DFT results

According to r2SCAN with HSE06 band edges, the C_Sr defect in orthorhombic SrBi2Ta2O9 [Cmc21, #36] (best-case growth conditions for incorporation, μ_C = -0.5 eV and μ_Sr = -5.01 eV with the elemental standard states as zero) (remark: not checked against measurements) has a formation energy at the VBM for charge state +2 of -2.11 eV, a formation energy at the VBM for charge state 0 of 4.43 eV and a formation energy with the Fermi level at midgap of 1.66 eV.
At the r2SCAN with HSE06 band edges level, the Au_Y defect in yttrium aluminum garnet (Y3Al5O12) (best-case growth conditions for incorporation, μ_Au = 0 eV and μ_Y = -8.43 eV with the elemental standard states as zero) (remark: not checked against measurements) shows a formation energy at the VBM for charge state +2 of 1.26 eV, a formation energy at the VBM for charge state 0 of 3.33 eV, a formation energy at the VBM for charge state -1 of 5.95 eV, a formation energy at the VBM for charge state -2 of 9.72 eV and a formation energy with the Fermi level at midgap of 2.82 eV.
According to r2SCAN with HSE06 band edges + a polaron self-interaction correction, the Ca_Al defect in luzonite Ga0.75Al0.25As [P-43m, #215] (alloy with ordered site occupancies, growth conditions best suited to forming the defect, μ_Ca − μ_Ca(elemental) = -2.56 eV, μ_Al − μ_Al(elemental) = -1.21 eV) (remark: not converged with the cell's size; not checked against measurements) has a formation energy at the VBM for charge state 0 of 2.52 eV.
At the r2SCAN with HSE06 band edges level, the Au_i defect in zeta-Nb2O5 (at the chemical-potential limit giving the lowest formation energy, Δμ(Au) = 0 eV (elemental reference)) (remark: a lower state may be missing; an unsure finite-size correction; not checked against measurements) shows a formation energy at the VBM for charge state +5 of -6.39 eV and a formation energy at the VBM for charge state +4 of -4.80 eV.
According to r2SCAN with HSE06 band edges, the Au_Zr defect in rhombohedral Pb2ZrTiO6 [R3m, #160] (best-case growth conditions for incorporation, μ_Au = 0 eV and μ_Zr = -9.04 eV with the elemental standard states as zero) (remark: not checked against measurements) has a formation energy at the VBM for charge state +1 of 1.63 eV, a formation energy at the VBM for charge state 0 of 3.01 eV, a formation energy at the VBM for charge state -1 of 4.21 eV, a formation energy at the VBM for charge state -3 of 6.72 eV and a formation energy with the Fermi level at midgap of 0.90 eV.
According to r2SCAN with HSE06 band edges, the B_i defect in tetragonal ordered In0.5Al0.5P [P-4m2, #115] (at the chemical-potential limit giving the lowest formation energy, Δμ(B) = -0.25 eV (elemental reference)) (remark: a lower state may be missing; not checked against measurements) has a formation energy at the VBM for charge state +3 of 1.86 eV, a formation energy at the VBM for charge state +2 of 2.38 eV, a formation energy at the VBM for charge state +1 of 2.75 eV, a formation energy at the VBM for charge state 0 of 4.20 eV, a formation energy at the VBM for charge state -1 of 5.99 eV and a formation energy at the VBM for charge state -2 of 8.15 eV.
At the HSE06 level, the Cu_C defect in orthorhombic Si2CN4 [Aea2, #41] (each chemical potential set to the energy per atom of the pure element) (remark: not checked against measurements) shows a formation energy at the VBM for charge state +1 of 4.80 eV, a formation energy at the VBM for charge state -1 of 8.04 eV, a formation energy at the VBM for charge state -2 of 11.34 eV and a formation energy at the VBM for charge state -3 of 15.34 eV.
According to r2SCAN+rVV10 with HSE06 band edges + a hydrogenic model with r2SCAN's band mass, the Sc_Mo defect in 3R-MoS2 (best-case growth conditions for incorporation, μ_Sc = -5.54 eV and μ_Mo = -2.97 eV with the elemental standard states as zero) (remark: not checked against measurements) has a formation energy at the VBM for charge state 0 of 2.86 eV.
At the r2SCAN with HSE06 band edges level, the P_N defect in monoclinic Al7BN8 [Cm, #8] (ordered alloy, substitution at a 2a site surrounded by 1 boron and 3 aluminum atoms on average 1.83 Å away, grown to best favour this substitution, with phosphorus and nitrogen chemical potentials of 0 and -1.76 eV referenced to the pure elements) (remark: an unsure finite-size correction; the host itself is unstable; the chemical potentials are unsure; not checked against measurements) shows a formation energy at the VBM for charge state +6 of -4.38 eV.
According to r2SCAN+rVV10 with HSE06 band edges, interstitial Ni in GaAlSb2 [P-4m2] (an ordered alloy, in the growth that favours it most, with chemical potentials relative to the elements of -0.86 eV for Ni) (remark: a lower state may be missing; the defect may not keep this charge in a larger cell; not checked against measurements) has a formation energy at the VBM for charge state +3 of 2.87 eV.
According to r2SCAN with HSE06 band edges, the Cr_i defect in cubic ordered Ga0.25Al0.75P [P-43m, #215] (alloy with ordered site occupancies, growth conditions best suited to forming the defect, μ_Cr − μ_Cr(elemental) = -0.19 eV) (remark: a lower state may be missing; the defect may not keep this charge in a larger cell; an unsure finite-size correction; not checked against measurements) has a formation energy at the VBM for charge state +3 of 0.56 eV.
At the r2SCAN with HSE06 band edges level, the Ba_Hf defect in ordered Hf0.5Zr0.5O2 [P21, #4] (alloy with ordered site occupancies, growth conditions best suited to forming the defect, μ_Ba − μ_Ba(elemental) = -5.74 eV, μ_Hf − μ_Hf(elemental) = -9.21 eV) (remark: not converged with the cell's size; not checked against measurements) shows a formation energy at the VBM for charge state 0 of 5.18 eV, a formation energy at the VBM for charge state -2 of 8.22 eV and a formation energy with the Fermi level at midgap of 2.52 eV.
At the HSE06 level, the Rh_Al defect in cubic ordered Ga0.875Al0.125As [F-43m, #216] (ordered structure, atoms exchanged with the bulk elements) (remark: a hybrid suits this metal reservoir poorly; not checked against measurements) shows a formation energy at the VBM for charge state -1 of 2.92 eV and a formation energy at the VBM for charge state -2 of 4.36 eV.
At the r2SCAN with HSE06 band edges level, the C_i defect in C-type Sc2O3 (at the chemical-potential limit giving the lowest formation energy, Δμ(C) = 0 eV (elemental reference)) (remark: a lower state may be missing; not checked against measurements) shows a formation energy at the VBM for charge state -1 of 9.06 eV and a formation energy at the VBM for charge state -2 of 13.39 eV.
According to r2SCAN+rVV10 with HSE06 band edges, the Rh_Sb defect in alpha-Sb2Te3 (best-case growth conditions for incorporation, μ_Rh = -1.4 eV and μ_Sb = -0.27 eV with the elemental standard states as zero) (remark: an unsure finite-size correction; not checked against measurements) has a formation energy at the VBM for charge state 0 of 0.90 eV and a formation energy with the Fermi level at midgap of 0.90 eV.
According to r2SCAN+rVV10 with HSE06 band edges, the Ru_Pb defect in clausthalite (PbSe) (best-case growth conditions for incorporation, μ_Ru = 0 eV and μ_Pb = -0.51 eV with the elemental standard states as zero) (remark: not checked against measurements) has a formation energy at the VBM for charge state -3 of 5.14 eV, a formation energy at the VBM for charge state -4 of 6.25 eV and a formation energy with the Fermi level at midgap of 2.26 eV.
According to r2SCAN with HSE06 band edges, Gd on Te's site in α-TeO2 [P41212] (in the growth that favours it most, with chemical potentials relative to the elements of -8.8 eV for Gd and -0.97 eV for Te) (remark: not converged with the cell's size; the guest's 4f shell is frozen; not checked against measurements) has a formation energy at the VBM for charge state +2 of 0.23 eV, a formation energy at the VBM for charge state +1 of 1.01 eV, a formation energy at the VBM for charge state -1 of 3.01 eV and a formation energy with the Fermi level at midgap of 0.93 eV.
At the r2SCAN+rVV10 with HSE06 band edges level, the As_Zn defect in tetragonal ordered Mg0.5Zn0.5Se [P-4m2, #115] (alloy with ordered site occupancies, growth conditions best suited to forming the defect, μ_As − μ_As(elemental) = 0 eV, μ_Zn − μ_Zn(elemental) = -1.43 eV) (remark: an unsure finite-size correction; not checked against measurements) shows a formation energy at the VBM for charge state -3 of 10.74 eV.
At the r2SCAN with HSE06 band edges level, Pd on Sn's site in Zn2SnO4 [P4122] (in the growth that favours it most, with chemical potentials relative to the elements of -0.08 eV for Pd and -3.41 eV for Sn) (remark: the defect may not keep this charge in a larger cell; not checked against measurements) shows a formation energy at the VBM for charge state -2 of 7.39 eV.
At the HSE06 level, the Ca_Al defect in cubic ordered Ga0.75Al0.25P [P-43m, #215] (ordered structure, atoms exchanged with the bulk elements) (remark: not converged with the cell's size; not checked against measurements) shows a formation energy at the VBM for charge state 0 of 2.22 eV.
At the r2SCAN+rVV10 with HSE06 band edges level, the Pt_Ge defect in orthorhombic GeSe (best-case growth conditions for incorporation, μ_Pt = -1.43 eV and μ_Ge = 0 eV with the elemental standard states as zero) (remark: the defect may not keep this charge in a larger cell; not checked against measurements) shows a formation energy at the VBM for charge state +1 of 2.48 eV.
At the r2SCAN with HSE06 band edges + a polaron self-interaction correction level, the Ca_Zr defect in zircon (ZrSiO4) (best-case growth conditions for incorporation, μ_Ca = -5.95 eV and μ_Zr = -9.04 eV with the elemental standard states as zero) (remark: not checked against measurements) shows a formation energy at the VBM for charge state -1 of 5.59 eV.
According to r2SCAN+rVV10 with HSE06 band edges, the Er_Zn defect in zinc blende ZnTe (for atomic reservoirs at Δμ(Er) = 0 eV and Δμ(Zn) = 0 eV, zero being the pure element) (remark: the guest's 4f shell is frozen; not checked against measurements) has a formation energy at the VBM for charge state +1 of -1.97 eV, a formation energy at the VBM for charge state -1 of 2.04 eV, a formation energy at the VBM for charge state -2 of 4.79 eV, a formation energy at the VBM for charge state -3 of 7.40 eV and a formation energy with the Fermi level at midgap of -0.81 eV.
According to r2SCAN+rVV10 with HSE06 band edges, Cu on Ge's site in cristobalite-like GeSe2 [I-42d] (in the growth that favours it most, with chemical potentials relative to the elements of -0.5 eV for Cu and -0.9 eV for Ge) (remark: an unsure finite-size correction; not checked against measurements) has a formation energy at the VBM for charge state -3 of 6.09 eV.
At the r2SCAN+rVV10 with HSE06 band edges + a hydrogenic model with r2SCAN's band mass level, I on Se's site in wurtzite CdSe [P63mc] (in the growth that favours it most, with chemical potentials relative to the elements of -1.06 eV for I and -1.45 eV for Se) (remark: not converged with the cell's size; not checked against measurements) shows a formation energy at the VBM for charge state 0 of 0.45 eV.
At the r2SCAN with HSE06 band edges + a polaron self-interaction correction level, the K_Ga defect in monoclinic ordered Ga0.125Al0.875N [Cm, #8] (alloy with ordered site occupancies, growth conditions best suited to forming the defect, μ_K − μ_K(elemental) = -0.18 eV, μ_Ga − μ_Ga(elemental) = -0.27 eV) (remark: not converged with the cell's size; not checked against measurements) shows a formation energy at the VBM for charge state -1 of 9.20 eV.
According to r2SCAN+rVV10 with HSE06 band edges, the Te_S defect in galena (PbS) (best-case growth conditions for incorporation, μ_Te = 0 eV and μ_S = -0.36 eV with the elemental standard states as zero) (remark: not checked against measurements) has a formation energy at the VBM for charge state 0 of 0.39 eV and a formation energy with the Fermi level at midgap of 0.39 eV.
At the HSE06 level, Ir on Nb's site in ferroelectric LiNbO3 [R3c] (with the pure elements as reservoirs) (remark: a hybrid suits this metal reservoir poorly; not checked against measurements) shows a formation energy at the VBM for charge state 0 of 8.45 eV, a formation energy at the VBM for charge state -1 of 11.10 eV and a formation energy at the VBM for charge state -2 of 14.12 eV.
According to r2SCAN with HSE06 band edges, the W_Mg defect in orthorhombic ordered Mg0.5Zn0.5O [Pmc21, #26] (alloy with ordered site occupancies, growth conditions best suited to forming the defect, μ_W − μ_W(elemental) = -0.14 eV, μ_Mg − μ_Mg(elemental) = -2.66 eV) (remark: the host itself is unstable; the chemical potentials are unsure; not checked against measurements) has a formation energy at the VBM for charge state +2 of -3.09 eV, a formation energy at the VBM for charge state +1 of 0.37 eV, a formation energy at the VBM for charge state 0 of 4.21 eV and a formation energy with the Fermi level at midgap of 0.78 eV.
According to HSE06, the Au_i defect in sellaite (MgF2) (each chemical potential set to the energy per atom of the pure element) (remark: a lower state may be missing; the guest may have taken a host atom's site; not checked against measurements) has a formation energy at the VBM for charge state +3 of -2.51 eV and a formation energy at the VBM for charge state +2 of -1.42 eV.
According to r2SCAN with HSE06 band edges + a polaron self-interaction correction, the Hf_Mg defect in cubic ordered Mg0.125Zn0.875Se [F-43m, #216] (alloy with ordered site occupancies, growth conditions best suited to forming the defect, μ_Hf − μ_Hf(elemental) = -1.25 eV, μ_Mg − μ_Mg(elemental) = -1.24 eV) (remark: not checked against measurements) has a formation energy at the VBM for charge state +1 of 0.32 eV.
According to r2SCAN+rVV10 with HSE06 band edges, the Be_Bi defect in rhombohedral Bi2Te3 [R-3m, #166] (best-case growth conditions for incorporation, μ_Be = -0.92 eV and μ_Bi = -0.67 eV with the elemental standard states as zero) (remark: not checked against measurements) has a formation energy at the VBM for charge state +1 of 1.57 eV, a formation energy at the VBM for charge state -1 of 1.27 eV and a formation energy with the Fermi level at midgap of 0.85 eV.